| Compound | Symmetry | System | Theory | Remark | Result |
|---|---|---|---|---|---|
| Si | Fd-3m | relaxed [100] tensile loading at a fixed hydrostatic pressure of 8 GPa, with the pressurized crystal as the stress and strain reference | r2SCAN | past the first instability in r2SCAN | ΔH at tensile strain ε = 22.5% 431.5 meV per atom; ΔH at tensile strain ε = 23.8% 478.6 meV per atom; ΔH at tensile strain ε = 25% 518.2 meV per atom; ΔH at tensile strain ε = 26.2% 559.9 meV per atom; ΔH at tensile strain ε = 27.5% 599.1 meV per atom |
| Ta | Im-3m | under a constant hydrostatic pressure of 4 GPa, in tension along [111], other stresses relaxed, stress and strain counted from the hydrostatic state | r2SCAN | the structure may change to another form before the highest stress | ΔH at tensile strain ε = 9.4% 83.2 meV per atom; ΔH at tensile strain ε = 10% 91.4 meV per atom; ΔH at tensile strain ε = 12.5% 126.7 meV per atom; ΔH at tensile strain ε = 15% 168.2 meV per atom; ΔH at tensile strain ε = 17.5% 216.5 meV per atom; ΔH at tensile strain ε = 20% 270.8 meV per atom |
| Cu | Fm-3m | [100] tensile test under a steady hydrostatic tensile preload of 2 GPa, otherwise free to deform, stress and strain zeroed after preloading | r2SCAN | past the first instability in r2SCAN | ΔH at tensile strain ε = 37.5% 401.1 meV per atom; ΔH at tensile strain ε = 40% 441.7 meV per atom; ΔH at tensile strain ε = 42.5% 481.6 meV per atom |